First-principles data

crystal; space group; system; theory; remark; result
antiperovskite SnSr3O; -; -1% biaxial strain in the (001) plane; DFT (LDA); -; V/N 25.0 Å³/atom
Pb2MgCaP4; I-4, No. 82; -; DFT-HSE06; -; formation energy per atom -0.21 eV/atom
Cd3BePb2Se6; P3m1, No. 156; -; DFT-PBEsol; -; formation energy per atom -0.41 eV/atom
Cu5Ir2; R-3m, No. 166; -; PET-OMat-S (machine-learned potential); -; V/N 12.9 Å³/atom
In2GeS; Cm, No. 8; -; DFT-r2SCAN; -; "theoretical density 4.917 g/cm^3; avg. NN distance rNN 2.609 Å"
In2Co; Fm-3m, No. 225; -; SCAN; doubtful: a missing or small moment may come from starting with too little spin, or none; "N(E) within ~0.2 eV of EF 0.792 states/eV per atom; mean carrier speed at the Fermi energy 5.255 10⁵ m/s"
TlNi3Y2Ge4; P-4m2, No. 115; -; DFT-r2SCAN; -; V/N 17.4 Å³/atom
In2BiAs; P-4m2; -; RPA@r2SCAN; -; formation energy per atom -0.11 eV/atom